[HSE06@PBE] Li₃Te₄TaO₁₂ (P1): calculated minimum direct energy gap = 4.394 eV
[AM05] Hg₃ZnSe₂TeS (Pm), (001) in-plane biaxial strain of +2%, no out-of-plane cell relaxation: strain-induced change in total energy = 7.614 meV per atom, mean biaxial stress (tension positive) = 2.042 GPa
[r2SCAN meta-GGA] Li₂PtSb (F4̄3m): N(E) within ~0.2 eV of E_F = 0.291 states/eV per atom, mean Fermi speed = 8.603 10⁵ m/s, VRH shear modulus G = 33.18 GPa, VRH Young's modulus = 88.48 GPa, elastic stiffness constant C11 = 105.2 GPa, elastic stiffness constant C12 = 80.28 GPa
[GLLB-SC] Si₂CGe (I4̄2d): average electron effective mass = 0.25 m0